{"compound": "bixbyite In2O3", "space_group": "Ia-3", "system": "F–F defect pair (F_i–F_i), charge -1, spin 1/2, about C1 symmetry, nucleus: In with 1 F at 2.16 Å and 6 O at 2.16 to 2.26 Å, 2.16 Å from the atom with the most spin", "method": "r²SCAN on HSE06 geometries", "remark": "the isotropic part lacks core polarization", "isotropic hyperfine coupling constant a_iso for ¹¹⁵In [MHz]": -70.2, "¹¹⁵In dipolar hyperfine coupling T (A∥ = A_iso + 2T) [MHz]": -1.61}
{"compound": "InGaZnO4", "space_group": "P2/m", "system": "antisite Zn on the In sublattice, Ga and Zn ordered in rows, charge 0, spin 1/2, on the In site with 6 O at a mean 2.19 Å, about C2h symmetry, nucleus: In with 6 O at 2.16 to 2.23 Å, 2.18 Å from the atom with the most spin, mean of 2 alike", "method": "DD-PBE0 on HSE06 geometries", "remark": "the isotropic part lacks core polarization", "isotropic hyperfine coupling constant a_iso for ¹¹⁵In [MHz]": -64.1, "¹¹⁵In dipolar hyperfine coupling T (A∥ = A_iso + 2T) [MHz]": 0.69}